Relaxed structures from a DFT study of As on Ga's site near the interface of Al2O3 on In0.5Ga0.5As(110)

They can include metastable forms and reference structures, such as a clean host or a free molecule. Learned potentials proposed many of the starting structures, and made any amorphous part.

A periodic cell (Al60As55Ga29H4In24O90, charge -1, net moment 1 μB), relaxed in r2SCAN:
262
Lattice="11.849 0 0 0 12.4576 0 0.4713 -0.3127 30.4117" pbc="T T T"
As 1.751 4.131 0.056
As 1.748 8.288 0.095
As 7.341 8.283 0.165
As 1.656 0.022 0.289
As 7.774 4.148 0.445
Ga 3.17 6.212 0.458
Ga 8.88 6.452 0.561
Ga 9.048 1.927 0.672
Ga 8.929 10.033 0.729
Ga 2.831 2.119 0.831
Ga 2.788 10.351 0.782
As 7.713 12.293 0.801
H 8.529 12.297 2.078
In 0.266 4.103 2.24
As 10.546 6.197 2.251
In 0.321 8.229 2.312
In 6.04 8.22 2.449
In 0.163 12.373 2.468
As 10.487 2.049 2.63
As 4.454 2.143 2.646
In 6.164 4.163 2.599
As 4.449 6.153 2.587
As 10.462 10.234 2.623
As 4.398 10.282 2.621
In 5.841 12.422 2.721
As 1.655 4.141 4.544
As 7.773 4.227 4.649
Ga 3.108 6.171 4.65
As 9.38 6.631 4.627
As 1.701 8.218 4.584
As 7.582 8.391 4.593
As 1.711 12.404 4.615
As 7.618 -0.004 4.67
Ga 3.036 2.072 4.7
Ga 8.953 2.09 4.656
Ga 3.044 10.305 4.696
Ga 8.998 10.386 4.651
In 0.111 -0.039 6.694
As 10.356 2.026 6.718
In 6.105 4.077 6.657
In 11.941 4.115 6.673
As 4.46 6.137 6.72
In 0.114 8.241 6.689
In 6.04 8.225 6.72
As 4.455 10.325 6.728
As 10.371 10.332 6.707
In 6.032 -0.031 6.762
As 4.428 2.047 6.763
As 10.388 6.19 6.972
As 1.707 -0.042 8.786
As 7.645 -0.041 8.832
Ga 3.064 2.041 8.834
Ga 9.014 2.037 8.81
As 1.696 4.107 8.773
As 7.628 4.09 8.828
Ga 3.075 6.177 8.767
As 7.658 8.24 8.799
As 1.732 8.273 8.767
Ga 3.086 10.344 8.779
Ga 9.004 10.335 8.769
Ga 9.009 6.153 8.966
As 4.457 6.166 10.82
As 4.484 10.338 10.81
As 10.354 10.33 10.839
In 6.047 -0.025 10.915
In 11.965 -0.048 10.865
As 4.429 2.023 10.923
As 10.362 2.031 10.902
In 6.044 4.085 10.909
In 11.981 4.091 10.886
In 6.048 8.242 10.86
In 11.98 8.259 10.851
As 10.387 6.171 11.01
Ga 8.914 10.35 12.849
As 1.753 -0.086 12.932
Ga 3.11 6.174 12.869
As 1.759 8.262 12.913
Ga 3.159 10.327 12.867
As 7.597 -0.007 13.023
Ga 3.111 2.002 13.024
Ga 8.984 2.041 12.977
As 1.766 4.09 12.958
As 7.604 4.116 13.039
Ga 9.002 6.176 13.042
As 7.61 8.231 12.973
In 11.85 -0.113 14.867
As 10.263 10.29 14.861
As 4.574 10.4 14.883
As 10.459 2.052 14.983
In 12.052 4.101 15.048
As 4.377 6.165 14.984
In 5.995 8.22 15.05
In 11.957 8.336 14.954
In 5.996 4.083 15.143
As 10.447 6.177 15.059
As 4.449 1.994 15.169
In 6.239 -0.004 15.313
Ga 2.618 6.468 16.691
Ga 3.034 10.34 16.752
As 1.598 -0.079 16.936
Ga 8.917 10.269 16.923
Ga 2.801 2.035 17.026
As 7.918 3.839 17.005
Ga 9.027 6.027 17.044
As 7.57 8.06 17.176
As 1.399 8.506 17.163
Ga 9.588 1.789 17.298
As 1.508 4.268 17.334
As 7.817 -0.011 17.446
H 4.004 10.485 17.998
H 7.188 3.955 18.331
O 3.595 6.634 18.329
O 10.332 9.981 18.28
O 10.815 2.816 18.459
O 3.406 1.439 18.908
O 9.978 5.537 18.875
O 10.47 0.478 19.041
O 4.979 4.055 19.139
Al 11.348 4.43 19.096
Al 10.985 11.337 19.196
Al 2.105 0.135 19.294
Al 3.785 5.272 19.399
Al 3.864 7.835 19.583
Al 7.039 8.43 19.614
O 5.161 9.016 19.575
Al 9.741 9.095 19.717
O 8.046 9.861 19.674
O 0.788 11.171 19.739
O 8.766 7.654 19.892
Al 11.171 1.814 19.964
Al 4.025 2.673 19.999
O 6.265 11.553 20.064
O 2.776 4.07 20.24
O 1.109 1.355 20.279
Al 9 6.019 20.267
Al 4.851 10.604 20.321
O 3.195 11.273 20.257
O 5.937 2.288 20.416
Al 6.245 4.005 20.392
O 0.715 5.693 20.414
O 2.302 8.355 20.356
O 7.346 5.38 20.544
O 4.516 6.484 20.529
Al 1.885 10.097 20.538
O 10.955 3.598 20.746
O 11.293 8.534 20.656
Al 6.311 0.662 20.758
O 10.066 10.733 20.755
Al 8.097 11.187 20.753
Al 0.791 7.386 20.896
O 8.043 0.512 21.107
O 6.689 7.935 21.389
Al 1.657 4.6 21.501
Al 5.934 6.308 21.611
O 10.669 1.185 21.691
O 3.55 2.136 21.684
Al 1.86 1.774 21.808
O 5.444 4.485 21.919
O 9.83 5.917 21.88
Al 11.18 9.945 21.963
O 5.235 0.397 22.074
O 4.968 10.171 22.097
Al 9.009 1.395 22.229
O 1.189 9.954 22.155
Al 10.216 4.183 22.251
O 7.754 10.468 22.381
O 1.141 3.188 22.536
Al 6.448 9.244 22.544
O 8.743 3.13 22.605
O 2.621 5.43 22.719
O 0.57 7.07 22.707
O 1.417 0.483 22.966
Al 4.822 1.958 23.004
Al 10.631 7.145 23
Al 11.468 0.413 23.062
O 5.196 6.581 23.181
O 10.418 8.872 23.164
Al 4.75 11.59 23.234
Al 4.32 5.015 23.343
O 11.033 11.233 23.285
O 8.937 0.425 23.709
O 11.131 4.365 23.734
Al 1.967 9.655 23.718
O 2.891 8.17 23.822
O 6.449 1.947 23.887
Al 1.96 6.61 23.917
Al 7.954 11.373 23.934
Al 7.59 3.283 24.111
O 4.273 3.404 24.054
O 3.209 10.882 24.142
O 4.088 0.717 24.162
O 6.128 8.728 24.179
O 6.256 11.669 24.175
Al 0.472 2.979 24.324
O 11.181 1.544 24.378
Al 4.522 7.641 24.41
Al 2.343 0.547 24.497
O 6.928 4.744 24.647
O 10.128 6.706 24.616
Al 10.714 10.028 24.585
O 3.589 6.016 24.91
O 0.691 9.666 24.902
O 8.86 10.259 24.934
O 2.065 2.222 24.964
Al 9.498 1.261 25.235
Al 5.99 0.631 25.284
O 8.816 2.904 25.348
Al 11.234 5.321 25.268
O 0.899 6.394 25.388
Al 3.69 2.783 25.591
O 12.103 3.833 25.879
Al 6.546 8.505 25.9
O 2.04 -0.217 26.047
O 7.719 0.448 25.957
Al 3.333 11.031 25.988
O 7.515 7.006 26.064
Al 9.266 7.022 26.142
O 4.813 8.175 26.131
O 5.025 1.804 26.335
Al 6.848 5.303 26.28
O 10.773 10.347 26.348
O 4.949 11.486 26.29
Al 3.771 5.603 26.642
O 2.987 3.981 26.746
O 10.169 5.615 26.736
O 2.524 9.71 26.822
Al 0.654 9.962 26.758
Al 8.982 10.112 26.76
O 10.08 1.404 26.883
O 7.137 9.826 26.904
O 5.366 5.429 27.061
Al 1.175 6.828 27.138
Al 8.98 3.053 27.153
O 9.449 8.385 27.235
Al 1.324 3.668 27.303
O 2.893 6.957 27.421
O 7.726 4.309 27.482
Al 3.728 8.564 27.54
O 12.146 8.294 27.556
Al 7.931 0.343 27.727
Al 5.77 10.744 27.68
O 0.941 1.959 27.826
Al 1.757 0.303 27.857
O 0.726 5.288 27.947
O 0.493 11.444 27.965
O 9.074 11.462 27.971
Al 4.969 1.211 28.08
O 3.412 0.524 28.206
Al 11.081 1.844 28.247
O 6.291 -0.118 28.294
O 8.031 1.995 28.265
O 10.404 3.499 28.308
Al 10.839 5.208 28.333
O 4.749 9.599 28.464
Al 10.653 8.276 28.579
Al 10.718 11.478 28.793
Al 6.943 3.322 28.864
O 5.418 2.573 29.022
O 10.47 6.637 29.256
O 10.694 0.698 29.503
O 10.575 9.81 29.477
H 4.743 5.902 29.747

A periodic cell (Al60As55Ga29H4In24O90, charge -1, net moment 1 μB), relaxed in r2SCAN:
262
Lattice="11.849 0 0 0 12.4576 0 0.4713 -0.3127 30.4117" pbc="T T T"
As 1.764 4.132 0.044
As 1.727 8.283 0.098
As 7.315 8.3 0.162
As 1.648 0.027 0.282
As 7.797 4.166 0.44
Ga 3.169 6.225 0.455
Ga 8.885 6.498 0.561
Ga 9.042 1.923 0.678
Ga 8.924 10.03 0.721
Ga 2.827 2.117 0.828
Ga 2.778 10.347 0.773
As 7.706 12.297 0.796
H 8.523 12.293 2.072
In 0.261 4.147 2.217
As 10.525 6.216 2.272
In 0.303 8.247 2.317
In 6.117 4.203 2.515
In 6.098 8.265 2.512
In 0.16 12.378 2.463
As 4.454 2.143 2.644
As 10.498 2.066 2.623
As 4.451 6.212 2.585
As 10.45 10.249 2.62
As 4.387 10.277 2.61
In 5.833 12.413 2.716
As 1.652 4.133 4.531
Ga 3.107 6.155 4.645
As 1.7 8.209 4.578
As 7.719 8.164 4.565
Ga 8.947 10.267 4.636
As 1.709 12.399 4.611
Ga 9.007 1.956 4.657
Ga 3.031 2.069 4.696
As 7.629 3.983 4.673
As 9.36 5.79 4.699
Ga 3.043 10.301 4.69
As 7.61 12.372 4.666
In 6.102 8.244 6.611
As 10.372 2 6.729
In 0.13 4.075 6.685
As 4.459 6.181 6.717
In 11.937 8.222 6.666
As 4.455 10.3 6.72
As 10.351 10.312 6.69
In 0.114 12.38 6.693
In 6.029 -0.059 6.759
As 4.419 2.019 6.767
In 6.031 4.092 6.765
As 10.407 6.121 7.001
As 1.706 -0.073 8.788
As 7.642 -0.059 8.83
Ga 3.071 2.002 8.848
Ga 9.011 2.013 8.811
As 1.723 4.073 8.788
As 7.647 4.088 8.845
Ga 3.074 6.163 8.765
As 1.704 8.241 8.752
As 7.632 8.241 8.779
Ga 3.079 10.306 8.767
Ga 9.005 10.313 8.767
Ga 8.997 6.182 8.976
As 4.456 6.154 10.818
As 4.473 10.318 10.806
As 10.351 10.317 10.839
In 6.047 -0.05 10.915
In 11.964 -0.064 10.867
As 4.439 2.003 10.93
As 10.362 2.018 10.901
In 6.044 4.073 10.918
In 11.983 4.079 10.882
In 6.045 8.23 10.855
In 11.974 8.248 10.853
As 10.385 6.159 11.013
As 1.752 -0.096 12.933
Ga 3.11 6.161 12.868
As 1.759 8.25 12.91
Ga 3.157 10.316 12.867
Ga 8.914 10.337 12.85
As 7.596 -0.023 13.023
Ga 3.111 1.991 13.027
Ga 8.982 2.027 12.977
As 1.764 4.079 12.958
As 7.603 4.104 13.045
Ga 9 6.165 13.045
As 7.608 8.218 12.969
In 11.85 -0.12 14.868
In 11.956 8.325 14.95
As 10.265 10.281 14.86
As 4.572 10.39 14.884
As 10.458 2.043 14.984
In 12.05 4.093 15.05
As 4.377 6.157 14.984
In 5.996 8.212 15.049
In 5.996 4.074 15.15
As 10.445 6.167 15.06
As 4.449 1.986 15.172
In 6.237 -0.014 15.313
Ga 2.619 6.462 16.69
Ga 3.028 10.331 16.751
As 1.598 -0.084 16.938
Ga 8.919 10.263 16.922
Ga 2.801 2.03 17.028
As 7.92 3.832 17.01
Ga 9.028 6.021 17.048
As 7.57 8.055 17.177
As 1.393 8.497 17.16
Ga 9.59 1.781 17.301
As 1.509 4.263 17.334
As 7.817 -0.019 17.444
H 3.996 10.468 17.999
H 7.194 3.944 18.338
O 3.596 6.634 18.328
O 10.335 9.98 18.279
O 10.815 2.815 18.46
O 3.407 1.438 18.909
O 9.98 5.536 18.876
O 10.472 0.478 19.04
O 4.98 4.055 19.139
Al 11.35 4.429 19.096
Al 10.987 11.337 19.194
Al 2.107 0.134 19.296
Al 3.787 5.272 19.4
Al 3.867 7.836 19.581
Al 7.042 8.43 19.614
O 5.164 9.017 19.576
Al 9.743 9.095 19.717
O 8.048 9.862 19.673
O 0.79 11.171 19.74
O 8.769 7.654 19.891
Al 11.173 1.814 19.965
Al 4.026 2.673 20
O 6.266 11.554 20.065
O 2.778 4.071 20.24
O 1.111 1.354 20.28
Al 9.002 6.019 20.267
Al 4.854 10.604 20.324
O 3.198 11.274 20.257
O 5.938 2.288 20.417
Al 6.247 4.005 20.391
O 0.717 5.694 20.414
O 2.304 8.357 20.354
O 7.348 5.381 20.543
O 4.519 6.486 20.528
Al 1.888 10.098 20.539
O 10.958 3.598 20.746
O 11.295 8.536 20.655
Al 6.312 0.663 20.761
O 10.068 10.734 20.753
Al 8.099 11.188 20.752
Al 0.794 7.386 20.895
O 8.045 0.514 21.107
O 6.692 7.936 21.389
Al 1.66 4.602 21.501
Al 5.936 6.308 21.61
O 10.67 1.186 21.691
O 3.551 2.138 21.685
Al 1.862 1.776 21.809
O 5.446 4.487 21.918
O 9.833 5.917 21.88
Al 11.183 9.947 21.962
O 5.234 0.398 22.076
O 4.971 10.171 22.099
Al 9.01 1.397 22.23
O 1.192 9.955 22.155
Al 10.219 4.184 22.252
O 7.756 10.47 22.38
O 1.143 3.19 22.537
Al 6.451 9.244 22.544
O 8.745 3.132 22.605
O 2.624 5.432 22.719
O 0.573 7.072 22.706
O 1.419 0.486 22.968
Al 4.823 1.96 23.006
Al 10.634 7.147 22.998
Al 11.47 0.416 23.063
O 5.198 6.583 23.18
O 10.42 8.874 23.163
Al 4.753 11.59 23.236
Al 4.323 5.017 23.344
O 11.035 11.235 23.284
O 8.94 0.427 23.71
O 11.134 4.367 23.735
Al 1.97 9.657 23.719
O 2.893 8.173 23.822
O 6.452 1.949 23.886
Al 1.963 6.613 23.917
Al 7.956 11.375 23.932
Al 7.592 3.286 24.111
O 4.275 3.407 24.054
O 3.211 10.885 24.143
O 4.091 0.72 24.166
O 6.131 8.73 24.179
O 6.259 11.671 24.176
Al 0.474 2.981 24.327
O 11.183 1.546 24.379
Al 4.525 7.643 24.41
Al 2.345 0.551 24.5
O 6.929 4.746 24.647
O 10.131 6.709 24.614
Al 10.716 10.031 24.584
O 3.592 6.019 24.91
O 0.693 9.669 24.901
O 8.861 10.26 24.932
O 2.068 2.225 24.965
Al 9.499 1.264 25.236
Al 5.991 0.633 25.285
O 8.818 2.907 25.347
Al 11.238 5.324 25.268
O 0.902 6.397 25.388
Al 3.693 2.786 25.593
O 12.106 3.836 25.881
Al 6.549 8.509 25.9
O 2.042 -0.214 26.049
O 7.721 0.453 25.958
Al 3.335 11.037 25.99
O 7.517 7.009 26.062
Al 9.269 7.025 26.139
O 4.816 8.178 26.13
O 5.03 1.81 26.337
Al 6.85 5.307 26.28
O 10.774 10.354 26.346
O 4.952 11.491 26.291
Al 3.773 5.607 26.643
O 2.989 3.985 26.747
O 10.169 5.617 26.734
O 2.526 9.714 26.821
Al 0.656 9.969 26.756
Al 8.984 10.117 26.759
O 10.082 1.41 26.885
O 7.138 9.83 26.904
O 5.368 5.432 27.062
Al 1.177 6.833 27.138
Al 8.983 3.057 27.153
O 9.452 8.39 27.23
Al 1.327 3.673 27.308
O 2.896 6.962 27.422
O 7.73 4.314 27.482
Al 3.73 8.569 27.536
O 12.147 8.3 27.552
Al 7.933 0.348 27.728
Al 5.772 10.748 27.682
O 0.941 1.963 27.828
Al 1.759 0.308 27.863
O 0.726 5.294 27.948
O 0.494 11.449 27.965
O 9.076 11.467 27.969
Al 4.973 1.219 28.083
O 3.416 0.534 28.205
O 6.293 -0.113 28.295
Al 11.082 1.849 28.25
O 8.035 2 28.267
O 10.405 3.504 28.311
Al 10.839 5.214 28.331
O 4.748 9.604 28.464
Al 10.655 8.283 28.574
Al 10.719 11.483 28.792
Al 6.95 3.329 28.866
O 5.426 2.579 29.028
O 10.469 6.645 29.249
O 10.692 0.702 29.505
O 10.575 9.815 29.473
H 4.742 5.918 29.745

A periodic cell (Al60As55Ga29H4In24O90, charge +2), relaxed in HSE06:
262
Lattice="11.849 0 0 0 12.4576 0 0.4713 -0.3127 30.4117" pbc="T T T"
As 1.637 4.133 0.179
As 1.613 8.195 0.214
As 7.362 8.278 0.161
As 1.686 12.416 0.311
As 7.84 4.115 0.403
Ga 3.093 6.174 0.487
Ga 9.12 1.874 0.589
Ga 8.854 6.437 0.591
Ga 8.969 10.033 0.692
Ga 2.803 2.095 0.844
Ga 2.772 10.265 0.799
As 7.783 12.271 0.827
H 8.602 12.293 2.105
In 0.281 4.068 2.413
In 6.138 4.178 2.43
In 6.068 8.173 2.42
In 0.328 8.256 2.485
In 0.242 12.343 2.492
As 10.525 2 2.597
As 4.514 2.111 2.619
As 4.45 6.149 2.581
As 10.46 6.19 2.551
As 4.46 10.241 2.603
As 10.484 10.246 2.615
In 5.882 12.387 2.671
Ga 9.107 1.965 4.635
As 1.747 4.101 4.598
As 7.674 4.093 4.616
As 9.063 6.171 4.622
As 1.796 8.212 4.635
As 7.653 8.225 4.596
As 1.773 12.388 4.629
Ga 3.123 2.034 4.689
Ga 3.167 6.141 4.67
Ga 3.126 10.306 4.686
Ga 9.1 10.342 4.652
As 7.618 12.388 4.664
In 0.182 -0.057 6.709
As 4.491 2.015 6.745
As 10.396 1.991 6.73
In 0.164 4.034 6.667
As 4.47 6.147 6.747
As 10.406 6.165 6.706
In 0.166 8.291 6.662
As 4.516 10.309 6.711
As 10.404 10.339 6.724
In 6.09 -0.057 6.797
In 6.073 4.103 6.783
In 6.065 8.2 6.767
As 1.746 -0.064 8.789
Ga 3.091 2.031 8.827
Ga 9.048 1.998 8.839
As 1.695 4.097 8.789
As 7.668 4.065 8.83
Ga 3.072 6.163 8.8
As 1.706 8.236 8.769
As 7.673 8.255 8.804
Ga 3.105 10.308 8.766
Ga 9.04 10.338 8.808
As 7.665 -0.057 8.858
Ga 8.969 6.162 8.854
As 4.467 6.156 10.821
As 4.486 10.314 10.794
In 12.002 -0.058 10.889
In 6.035 -0.04 10.931
As 4.438 2.021 10.904
As 10.39 2.009 10.905
In 6.047 4.079 10.918
In 11.988 4.072 10.917
As 10.406 6.16 10.869
In 6.05 8.229 10.887
In 11.982 8.258 10.88
As 10.384 10.331 10.854
As 1.761 -0.091 12.945
Ga 3.114 6.167 12.888
As 1.761 8.251 12.91
Ga 3.16 10.318 12.875
Ga 8.915 10.354 12.863
As 7.583 -0.019 13.02
Ga 3.113 2 13.033
Ga 8.983 2.019 12.984
As 1.766 4.089 12.963
As 7.612 4.1 13.003
Ga 8.993 6.162 12.956
As 7.621 8.225 12.959
In 11.851 -0.114 14.892
In 11.932 8.317 14.933
As 10.27 10.292 14.861
As 4.586 10.384 14.873
As 10.456 2.045 14.976
In 12.033 4.101 15.049
As 4.388 6.161 14.986
As 10.427 6.168 14.982
In 6.008 4.086 15.122
In 6.007 8.211 15.056
As 4.459 2.003 15.152
In 6.223 -0.005 15.319
Ga 2.607 6.456 16.695
Ga 3.012 10.294 16.728
As 1.635 -0.088 16.908
Ga 8.918 10.274 16.933
Ga 2.799 2.044 17.023
As 7.908 3.849 16.967
Ga 9.003 6.039 17.008
As 1.362 8.482 17.129
As 7.571 8.085 17.172
Ga 9.573 1.778 17.301
As 1.486 4.262 17.32
As 7.803 -0.011 17.435
H 3.964 10.384 17.991
H 7.105 4.004 18.24
O 3.574 6.647 18.331
O 10.318 9.991 18.293
O 10.784 2.817 18.442
O 9.951 5.546 18.843
O 3.386 1.462 18.89
O 10.462 0.484 19.021
O 4.971 4.072 19.136
Al 11.309 4.43 19.076
Al 10.968 11.345 19.211
Al 2.091 0.144 19.281
Al 3.787 5.295 19.408
Al 3.849 7.857 19.577
Al 7.025 8.451 19.621
O 5.153 9.034 19.586
Al 9.723 9.108 19.729
O 8.035 9.878 19.693
O 0.781 11.185 19.72
Al 11.156 1.82 19.949
O 8.745 7.665 19.862
Al 4.01 2.691 19.985
O 6.253 11.572 20.073
O 2.767 4.093 20.228
Al 8.983 6.034 20.244
O 3.187 11.282 20.243
O 1.094 1.364 20.261
O 2.279 8.376 20.339
Al 4.843 10.619 20.338
O 5.921 2.305 20.414
Al 6.226 4.022 20.397
O 0.702 5.715 20.414
O 7.333 5.389 20.533
O 4.512 6.511 20.522
Al 1.87 10.115 20.529
O 10.93 3.608 20.722
O 11.261 8.54 20.678
Al 6.303 0.682 20.76
O 10.057 10.746 20.767
Al 8.078 11.202 20.772
Al 0.773 7.404 20.896
O 8.032 0.528 21.108
O 6.686 7.952 21.393
Al 1.648 4.626 21.485
Al 5.926 6.327 21.603
O 10.657 1.196 21.678
O 3.536 2.147 21.666
Al 1.845 1.794 21.783
O 5.431 4.508 21.915
O 9.815 5.938 21.86
Al 11.161 9.952 21.978
O 5.238 0.423 22.085
O 1.169 9.97 22.146
O 4.965 10.196 22.112
Al 9.002 1.411 22.224
Al 10.204 4.206 22.225
O 7.738 10.491 22.405
O 1.13 3.208 22.513
Al 6.439 9.258 22.547
O 8.739 3.146 22.602
O 2.606 5.447 22.716
O 0.557 7.092 22.709
Al 11.458 0.426 23.045
O 1.404 0.513 22.954
Al 4.808 1.986 22.982
Al 10.616 7.161 22.989
O 5.181 6.598 23.17
O 10.41 8.888 23.195
Al 4.751 11.618 23.242
Al 4.303 5.036 23.326
O 11.025 11.249 23.301
O 8.922 0.444 23.708
O 11.124 4.393 23.703
Al 1.942 9.673 23.706
O 2.873 8.194 23.832
O 6.44 1.987 23.884
Al 1.949 6.63 23.905
O 4.262 3.424 24.037
Al 7.939 11.393 23.954
Al 7.596 3.314 24.099
O 3.18 10.915 24.121
O 4.082 0.753 24.161
O 6.119 8.738 24.18
O 6.24 11.701 24.21
Al 0.454 2.999 24.276
O 11.168 1.565 24.354
Al 4.51 7.655 24.394
Al 2.339 0.569 24.472
O 10.11 6.71 24.61
Al 10.705 10.052 24.604
O 6.927 4.758 24.658
O 3.584 6.036 24.906
O 0.683 9.7 24.915
O 2.045 2.24 24.965
O 8.858 10.293 24.968
Al 6.015 0.716 25.242
Al 9.504 1.291 25.209
Al 11.219 5.343 25.239
O 8.814 2.924 25.344
O 0.894 6.398 25.382
Al 3.686 2.785 25.562
O 12.066 3.844 25.836
Al 6.539 8.505 25.892
O 2.048 -0.194 26.029
O 7.706 0.488 25.954
Al 3.299 11.015 25.953
O 7.512 7.011 26.072
Al 9.26 7.029 26.138
O 4.809 8.17 26.12
O 5.007 1.801 26.339
Al 6.836 5.311 26.284
O 4.89 11.427 26.332
O 10.763 10.311 26.396
Al 3.778 5.616 26.629
O 2.991 3.989 26.724
O 10.194 5.656 26.751
O 2.505 9.704 26.822
Al 0.649 9.94 26.764
Al 8.963 10.091 26.784
O 10.079 1.412 26.864
O 7.12 9.805 26.93
Al 8.966 3.037 27.143
O 5.363 5.432 27.085
Al 1.179 6.808 27.122
Al 1.316 3.668 27.198
O 9.437 8.359 27.281
O 2.891 6.96 27.438
O 7.711 4.292 27.481
Al 3.73 8.563 27.499
O 12.149 8.263 27.585
Al 7.892 0.33 27.709
Al 5.73 10.711 27.695
Al 1.754 0.338 27.773
O 0.939 1.991 27.806
O 0.744 5.256 27.937
O 0.504 11.473 27.954
O 9.054 11.465 27.975
Al 4.946 1.193 28.074
Al 11.082 1.862 28.211
O 6.264 -0.141 28.297
O 3.364 0.579 28.272
O 8.034 1.974 28.274
O 10.384 3.502 28.307
Al 10.858 5.197 28.32
O 4.72 9.553 28.507
Al 10.66 8.241 28.596
Al 10.716 11.476 28.731
Al 6.931 3.298 28.827
O 5.422 2.54 29.044
O 10.505 6.582 29.355
O 10.699 0.712 29.48
O 10.58 9.807 29.468
H 4.651 5.872 29.765
